With r2SCAN+D3(BJ), we obtain for an isolated sheet of Sb$_{2}$S$_{3}$ [#2] (1-layer-thick film) a calculated lowest direct band-gap energy E$_{dir}$ of 2.735 eV. As measured, bulk Sb2S3 (Pnma) has a smallest direct gap of 1.72 eV (single crystal, optical absorption).
Calculations on F$_{O}$ in BaB$_{2}$PbO$_{6}$ [#148] (substitution level 1/24) with HSE yield a ΔE$_{sub}$ of -0.67 eV.
With r²SCAN, we obtain for Ti$_{V}$ (15-fold site) in hexagonal V$_{5}$Si$_{3}$ (substitution level 1/20) (remark: doubtful) a density of electronic states g(E) within roughly 0.4 eV on either side of the Fermi level of 0.694 states/eV per atom.
With r²SCAN, we obtain for Ge$_{S}$ (site 1 of 2) in 4H-ZnS (substitution level 1/16) an a-axis length of 3.800 Å, a lattice parameter c of 12.67 Å, an average distance from the impurity site to the 4 nearest atoms of 2.438 Å and a volumetric strain based on volume per atom of 1.162 %.
With rVV10, we obtain for Sn$_{3}$Se$_{4}$ [#12] a volume per atom of 28.0 A^3/atom.
Calculations on Sb$_{Bi}$ (next to 3 Al and 1 Ga) in GaAlBi$_{2}$ [#160] (substitution level 1/14) with r²SCAN yield a density of electronic states g(E) within roughly 0.4 eV on either side of the Fermi level of 0.059 states/eV per atom.
Calculations on As$_{O}$ in cubic ReO$_{3}$ (substitution level 1/24) with HSE (remark: doubtful: it includes the strain energy of another functional's geometry) yield a ΔE$_{sub}$ of 4.99 eV.
With DSH, we obtain for KIO3 [R3] a calculated largest gap near E$_{F}$ of 5.883 eV and a calculated ε(lowest unoccupied) − ε(highest occupied) of 5.883 eV. Measurements on KIO3 (P1) find an optical gap of 4.02 eV (single crystal, 298 K, optical absorption edge).